Within PET-OMat-S (machine-learned potential), cubic ZrO2 [Fm-3m] is found to have a structural energy difference relative to the P21/c form of 69.53 meV atom⁻¹. Within AM05, monoclinic strontium orthogermanate [P2₁/m, #11] (remark: doubtful: it includes the strain energy of another functional's geometry) is found to have a structural energy difference relative to the P21/c form of 58.58 meV atom⁻¹. Within r²SCAN-L, anatase-type TaNO is found to have a structural energy difference relative to the P21/c form of 72.98 meV atom⁻¹.